Computed values

Q: What does r2SCAN on HSE06 geometries give for a vanadium-on-Si substitution in β-carborundum (3C polytype, charge 0, spin 1/2, about D2d symmetry, nucleus: Si with 4 C at 1.89 Å, 4.36 Å from the atom with the most spin, mean of 4 alike) (remark: the isotropic part lacks core polarization)?
A: The ²⁹Si isotropic hyperfine coupling constant is -1.16 MHz and the anisotropic HF interaction constant b for ²⁹Si (defined by A∥ = a + 2b) is -0.20 MHz.

Q: What does hybrid DFT (HSE06) give for a defect pair of substitutional S and H in an interstitial position in diamond cubic elemental silicon (charge 0, spin 1/2, about C3v symmetry, nucleus: Si with 4 Si at 2.35 to 2.36 Å, 5.88 Å from the atom with the most spin, mean of 3 alike) (remark: the cell is far too small for this state; the isotropic part lacks core polarization)?
A: The ²⁹Si isotropic hyperfine coupling constant is -18.2 MHz and the anisotropic HF interaction constant b for ²⁹Si (defined by A∥ = a + 2b) is -0.32 MHz.